DFT results

formula	symmetry	case	method	result
AuAg5	P4/mmm	-	DFT (r2SCAN)	a-axis length 2.889 Å; unit-cell parameter c 12.44 Å; density 11.78 g/cm³; average nearest-neighbour interatomic distance 2.889 Å; shortest interatomic distance 2.889 Å
Na2Li2SrP2	R-3m	-	DFT (r2SCAN)	a-axis length 4.451 Å; unit-cell parameter c 25.54 Å
BeCN2	I-4m2	-	DFT (r2SCAN)	a-axis length 2.970 Å; unit-cell parameter c 8.571 Å
NaTl2BiI6	R3	Pb substituting for Tl (site 1 of 2), 25% Pb	DFT (r2SCAN)	a-axis length 8.510 Å; unit-cell parameter c 21.19 Å; average distance from the dopant site to its 6 nearest neighbors 3.274 Å; change in average atomic volume -0.045 %